Calculated properties

Crystal; Theory; Remark; High-frequency dielectric constant; Zero-frequency dielectric constant
a-SiO2-Al2O3-TiO2 (19.8 mol% Al2O3 and 10.8 mol% TiO2, balance SiO2); r2SCAN+rVV10; a learned potential made the glass; 2.46; 5.50
amorphous Si87Ba13 oxynitride with 55% N; r2SCAN+rVV10; a learned potential made the glass; 3.27; 8.54
a-Si0.75Ca0.25OxNy (N/(N+O) = 0.18); r2SCAN+rVV10; a learned potential made the glass; 2.71; 7.85
amorphous P2O5/B2O3-doped SiO2 (9.2 mol% P2O5 and 6.4 mol% B2O3); r2SCAN+rVV10; a learned potential made the glass; 2.16; 3.93
a-Hf0.54Zr0.46O2; r2SCAN+rVV10; a learned potential made the glass; 4.54; 21.5
amorphous Hf40Ta35Ba25 oxide; r2SCAN+rVV10; a learned potential made the glass; 3.88; 16.5
amorphous Zn54Ge30W16 oxide; r2SCAN+rVV10; a learned potential made the glass; 3.61; 11.8
a-Al0.54Ca0.3Si0.16OxNy (N/(N+O) = 0.38); r2SCAN+rVV10; a learned potential made the glass; 3.34; 10.5
amorphous Al2O3-doped HfO2 (16.3 mol% Al2O3); r2SCAN+rVV10; a learned potential made the glass; 4.06; 18.8
amorphous Si63P25Y12 oxide; r2SCAN+rVV10; a learned potential made the glass; 2.35; 5.11
amorphous Si67Li33 oxide; r2SCAN+rVV10; a learned potential made the glass; 2.33; 5.43
a-Ge26Se74; r2SCAN+rVV10; a learned potential made the glass; 6.16; 8.32